DFT results

crystal & symmetry & system & method & remark & γ$_{surf}$ [J/m^2] \\
\hline
(110)-oriented tetragonal Ti$_2$Nb$_2$CN$_3$ surface & P4mm & 4.3-Å-thick slab & hybrid DFT (HSE06) & doubtful: it includes the strain energy of another functional's geometry & 1.43 \\
(010)-oriented orthorhombic Ca$_3$Zn$_4$ surface & Immm & 8.8-Å-thick slab & hybrid DFT (HSE06) & doubtful: it includes the strain energy of another functional's geometry & 0.80 \\